{"formula": "Pd4Cu", "sg": "Fmmm", "xc": "MACE-MPA-0 (machine-learned potential)", "elastic tensor component C44 [GPa]": 79.12, "νH": 0.344, "polycrystalline P-wave velocity [km/s]": 4.326, "transverse sound velocity vt of the polycrystalline aggregate [km/s]": 2.112, "θD from the mean sound velocity [K]": 287.3}
{"formula": "Sc₁₀In₃Sb₃", "sg": "P-62m, #189", "xc": "HISS", "electronic density of states near the Fermi level (within about 0.4 eV) [states/eV per atom]": 0.469}
{"formula": "ZrSnS2Se2", "sg": "P-3m1", "case": "Al substituting for Sn, 1 in 4", "xc": "HSE06+D3(BJ)", "remark": "doubtful: it includes the strain energy of another functional's geometry", "ΔE_sub [eV]": -0.54}
{"formula": "InGaPAs", "sg": "Pmm2, #25", "case": "N_P center (next to 2 Ga and 2 In), 1 in 8", "xc": "DFT (PBEsol)", "theoretical gap between the highest occupied and lowest unoccupied levels [eV]": 0.000}